First-principles data

DFT-HSE06 predicts that Rb substituting for Cs in Cs2SrCdAs2 (P-4m2) (1 in 8) has a substitution energy E_sub of 0.07 eV. DFT-PBEsol gives I replacing Se (ISe) (next to 2 Cu and 3 Sc) in Cu1 Sc1 Se2 (#10) (on 1 of 16 sublattice sites) a substitution energy E_sub of 0.96 eV. DFT-PBEsol gives Hf replacing Y (HfY) in perovskite YGaO3 (#62) (on 1 of 8 sublattice sites) a substitution energy E_sub of 2.62 eV. DFT-HSE06 predicts that Ga replacing Ge (GaGe) in Ge1 Ta1 Y1 (#129) (on 1 of 8 sublattice sites) has a substitution energy E_sub of 0.78 eV. DFT-HSE06 gives As replacing Ni (AsNi) in ilmenite NiTiO3 (#148) (on 1 of 8 sublattice sites) (remark: not the ground state; doubtful: it includes the strain energy of another functional's geometry) a substitution energy E_sub of 4.02 eV. DFT-PBEsol predicts that As substituting for Te in AgInSeTe (R3m) (1 in 7) has a substitution energy E_sub of 0.63 eV. DFT-r2SCAN gives Sb substituting for P (8-fold site) in Sr2HgP2 (Cmc21) (1 in 12) a substitution energy E_sub of 0.31 eV. BLYP predicts that vanadium replacing Si (site 2 of 2) in O2 Si1 (#72) (on 1 of 12 sublattice sites) (remark: doubtful: it includes the strain energy of another functional's geometry) has a substitution energy E_sub of 1.12 eV.